Simulation summary

F-decorated O vacancy near the interface of amorphous HfO2 on amorphous SiO2, 5.5 Å deep in a-SiO2, measured from interface 1 by HSE06 (remark: one site in one model; this method missed its lab check) → thermodynamic transition level ε(+1/-1) relative to the valence band maximum of amorphous HfO2 4.08 eV
V_O near the a-HfO2/a-Al2O3 interface, 0.1 Å deep in a-Al2O3, measured from interface 1 by r2SCAN (remark: one site in one model; the glass itself may hold the carrier; the defect moves or rebonds away from this site; a lower structure may be missing; the same calculation in HSE06 missed its lab check) → thermodynamic transition level ε(+2/-1) relative to the valence band maximum of amorphous HfO2 4.09 eV